The etch step (*N)2(*NH)SiCl + HF(g) + HF(g) → (*N)(*NH)SiClF + *NH + HF(g) (HF breaking the Si-N back bond (to *N), with a second HF as the proton's relay) on β-Si<sub>3</sub>N<sub>4</sub>(0001) surface with 6.0 Cl atoms and 6.0 NH groups per nm² (1.50 nm² supercell) was studied in HSE06-D3(BJ)//r²SCAN+rVV10 (remark: not checked against measurements; a better way to the gas may need less), where its energy required to desorb the volatile reaction product equals 0.21 eV. The etch step (*Ge)(*GeH)2GeH + Br(g) → (*Ge)(*GeH)2Ge• + HBr(g) (Br• taking H) on Ge(110):H (1 H per top Ge) (1.36 nm² supercell) was studied in RPBE//r²SCAN+rVV10 (remark: not checked against measurements; other bonds change too), where its energy required to desorb the volatile reaction product equals 0.02 eV. Within r²SCAN+rVV10, the reaction O-H* + TiCp(NMe2)3 → O-Ti(C5H5)(NMe2)2* + HNMe2 (first ligand exchange) on hydroxylated α-Al<sub>2</sub>O<sub>3</sub>(0001), with 15.3 bridging OH per nm² (1.37 nm² surface cell) (remark: not checked against measurements; includes a rearrangement after desorption; other bonds change too) is found to have an energy change on desorption of the product molecule (adsorbed → gas) of -0.57 eV. The reaction Ga(CH3)3(g) + NH2* → NH(Ga(CH3)2)* + CH4(g) (exchange with a surface group; the two bonds swap partners) at a surface Al atom on AlN (10-10) surface, otherwise clean (neighbouring N atom carrying H, lateral cell area 1.23 nm²) was studied in ωB97M-V//r²SCAN+rVV10 (remark: not checked against measurements; includes a rearrangement after desorption; other bonds change too; the reference surface relaxed to a lower form; the surface rearranged as it relaxed), where its energy needed to release the adsorbed product into the gas phase equals -0.33 eV.